Computed values

Rb2NaTa3O9 in P-3m1, on the lattice of K2NaTa3O9; r2SCAN meta-GGA; mean distance to the nearest neighbour 2.149 Å; mean distance from the Rb site to its 12 nearest neighbours 2.819 Å